Computed values

Q: What does DFT (PBEsol) give for NaO₃Ta (No. 161)?
A: The wavenumber of the lowest-lying optical phonon at the Brillouin zone centre (negative if imaginary) is 65.34 cm^-1.

Q: What does r2SCAN meta-GGA give for Y2Sc3InN6 (C2/m)?
A: The wavenumber of the lowest-lying optical phonon at the Brillouin zone centre (negative if imaginary) is 120.2 cm^-1.

Task: estimate the DFT (PBEsol) result for Sc2Ti2O7 (C2/m).
Answer: wavenumber of the lowest-lying optical phonon at the Brillouin zone centre (negative if imaginary) 95.78 cm^-1, average high-frequency dielectric constant 4.673 and n_∞ (orientational average) 2.162

Q: What does PBE+D3(BJ) give for ordered W₀.₅Mo₀.₅S₁.₅Se₀.₅ (No. 156) ((0001) plane strained biaxially by +1%)?
A: The wavenumber of the lowest-lying optical phonon at the Brillouin zone centre (negative if imaginary) is 30.01 cm^-1, the average high-frequency dielectric constant is 12.73 and the n_∞ (orientational average) is 3.568.

Task: estimate the DFT (PBE) result for Mn6FeCu (Pm-3) (remark: doubtful).
Answer: wavenumber of the lowest-lying optical phonon at the Brillouin zone centre (negative if imaginary) 135.2 cm^-1

Task: estimate the PET-OMAD-S (machine-learned potential) result for Li2HfMoO6 (C2).
Answer: wavenumber of the lowest-lying optical phonon at the Brillouin zone centre (negative if imaginary) 71.65 cm^-1

Q: What does rigid-ion Morse (force field) give for ordered Ba₀.₅Sr₀.₅TiO₃ (No. 8) ((001) plane strained biaxially by -2%) (remark: doubtful)?
A: The wavenumber of the lowest-lying optical phonon at the Brillouin zone centre (negative if imaginary) is 121.2 cm^-1.

Task: estimate the DFT (PBE) result for ordered CdSe₀.₅Te₀.₅ (No. 160).
Answer: wavenumber of the lowest-lying optical phonon at the Brillouin zone centre (negative if imaginary) 31.72 cm^-1

Q: What does PBE+D3(BJ) give for CdHgBr2I2 (P-4m2) (+3% biaxial strain in the (001) plane, other dimensions held)?
A: The wavenumber of the lowest-lying optical phonon at the Brillouin zone centre (negative if imaginary) is 17.18 cm^-1.

Q: What does SevenNet-0 (machine-learned potential) give for Cu₂FN (No. 115)?
A: The wavenumber of the lowest-lying optical phonon at the Brillouin zone centre (negative if imaginary) is -56.29 cm^-1.

Task: estimate the PET-MAD-S 1.6 (machine-learned potential) result for In6AsSb5 (Cm).
Answer: wavenumber of the lowest-lying optical phonon at the Brillouin zone centre (negative if imaginary) 36.80 cm^-1

Q: What does r2SCAN+rVV10 give for NbSe₈W₃ (No. 187) ((0001) plane strained biaxially by +3%)?
A: The wavenumber of the lowest-lying optical phonon at the Brillouin zone centre (negative if imaginary) is 14.11 cm^-1.

Task: estimate the DFT (PBEsol) result for IrSi₂Ti (No. 47).
Answer: wavenumber of the lowest-lying optical phonon at the Brillouin zone centre (negative if imaginary) 64.82 cm^-1

Q: What does DFT (PBE) give for AuPt (No. 123) ((110) plane strained biaxially by -0.5%)?
A: The wavenumber of the lowest-lying optical phonon at the Brillouin zone centre (negative if imaginary) is 94.02 cm^-1.

Task: estimate the GFN1-xTB (tight binding) result for AlB3N2As2 (P3m1).
Answer: wavenumber of the lowest-lying optical phonon at the Brillouin zone centre (negative if imaginary) 101.0 cm^-1

Task: estimate the PET-OMat-S (machine-learned potential) result for ordered In₀.₅Ga₀.₅As (No. 156).
Answer: wavenumber of the lowest-lying optical phonon at the Brillouin zone centre (negative if imaginary) 43.35 cm^-1

Task: estimate the DFT (PBE) result for cubic Na3SbSe4 (I-43m).
Answer: wavenumber of the lowest-lying optical phonon at the Brillouin zone centre (negative if imaginary) 50.23 cm^-1 and linear birefringence (e-ray index minus o-ray index) 0.000

Task: estimate the DFT (PBE) result for rutile O₂Ti (No. 136) ((001) plane strained biaxially by +0.75%).
Answer: wavenumber of the lowest-lying optical phonon at the Brillouin zone centre (negative if imaginary) -119.6 cm^-1

Q: What does PW91 give for PbPdS₂ (No. 74)?
A: The wavenumber of the lowest-lying optical phonon at the Brillouin zone centre (negative if imaginary) is 23.98 cm^-1.

Q: What does PET-OMat-S (machine-learned potential) give for NbNi₉Zn₂ (No. 123)?
A: The wavenumber of the lowest-lying optical phonon at the Brillouin zone centre (negative if imaginary) is 99.91 cm^-1.

Q: What does SevenNet-0 (machine-learned potential) give for BaTi2HfO6 (I-42m)?
A: The wavenumber of the lowest-lying optical phonon at the Brillouin zone centre (negative if imaginary) is -202.1 cm^-1.

Q: What does PET-MAD-S 1.6 (machine-learned potential) give for ordered Ga₀.₆Al₀.₄P₀.₄Sb₀.₆ (No. 44)?
A: The wavenumber of the lowest-lying optical phonon at the Brillouin zone centre (negative if imaginary) is 57.46 cm^-1.

Task: estimate the GFN1-xTB (tight binding) result for LiC6 (P6/mmm) (-1.5% biaxial strain in the (0001) plane).
Answer: wavenumber of the lowest-lying optical phonon at the Brillouin zone centre (negative if imaginary) 184.8 cm^-1

Q: What does DFT (PBEsol) give for rock salt ClCs (No. 225) ((001) biaxial strain, ε_∥ = +2%, ε_⊥ = 0)?
A: The wavenumber of the lowest-lying optical phonon at the Brillouin zone centre (negative if imaginary) is 82.25 cm^-1, the average high-frequency dielectric constant is 2.444, the n_∞ (orientational average) is 1.563 and the linear birefringence (e-ray index minus o-ray index) is 0.009.
In the lab, unstrained ClCs (B1, Fm-3m) shows a refractive index of 1.534 (at 589 nm, high-temperature form). In the lab, unstrained ClCs (phase not stated) shows an electronic permittivity of 2.6 (square of refractive index, labelled sodium D line).

Q: What does DFT (PBE) give for Au₂Li (No. 164)?
A: The wavenumber of the lowest-lying optical phonon at the Brillouin zone centre (negative if imaginary) is 34.97 cm^-1.

Q: What does GFN1-xTB (tight binding) give for ordered InP₀.₂₅As₀.₇₅ (No. 65)?
A: The wavenumber of the lowest-lying optical phonon at the Brillouin zone centre (negative if imaginary) is -36.26 cm^-1.

Q: What does PET-MAD-S 1.6 (machine-learned potential) give for Ga₅InSb₆ (No. 156)?
A: The wavenumber of the lowest-lying optical phonon at the Brillouin zone centre (negative if imaginary) is 26.90 cm^-1.

Q: What does PET-OMat-S (machine-learned potential) give for MnCdTe2 (P-3m1)?
A: The wavenumber of the lowest-lying optical phonon at the Brillouin zone centre (negative if imaginary) is 57.90 cm^-1.

Task: estimate the DFT (PBEsol) result for alpha-AlLiO₂ (No. 166) ((0001) plane strained biaxially by -1%).
Answer: wavenumber of the lowest-lying optical phonon at the Brillouin zone centre (negative if imaginary) 266.0 cm^-1 and average high-frequency dielectric constant 3.098

Q: What does PBE+D3(BJ) give for TiS2 (P-3m1) (+1.5% biaxial strain in the (0001) plane, other dimensions held)?
A: The wavenumber of the lowest-lying optical phonon at the Brillouin zone centre (negative if imaginary) is 147.6 cm^-1.

Task: estimate the PBE+D4 result for ordered AlP₀.₅Sb₀.₅ (No. 156).
Answer: wavenumber of the lowest-lying optical phonon at the Brillouin zone centre (negative if imaginary) 65.25 cm^-1

Q: What does PET-OMAD-S (machine-learned potential) give for fluorite-type Al2Cu (Fm-3m)?
A: The wavenumber of the lowest-lying optical phonon at the Brillouin zone centre (negative if imaginary) is 260.3 cm^-1.